Calculated properties

Crystal; Case; Functional; Remark; net growth per cycle (GPC) of Ru at 100 °C [atoms/nm²]
Ru(C₆H₆)(CHD)-based thermal ALD of Ru on a Ru(0001) substrate with HCOOH as the counter-reactant; doses: 10 Pa for 2 s then 100 Pa for 10 s, with 5 s purges, chd: 1,3-cyclohexadiene; a mean-field microkinetic model on optB88-vdW//rev-vdW-DF2 (worse than guessing on published processes); "this model missed its lab check; the model has no sink for the precursor's carbon, so any that stays limits growth; no growth of Ru, with solid C favoured; that may be false, as this functional puts deposition too far uphill; not yet steady"; 0.0085